Simulation summary

We ran PBEsol+DMFT on tetragonal BiNiAu6 in P4/mmm and found that its calculated band gap is 0.0 eV.
We ran DFT-r2SCAN on monoclinic Al6Ag3Ni2Co in Pm and found that its ΔEf is -0.3 eV per atom.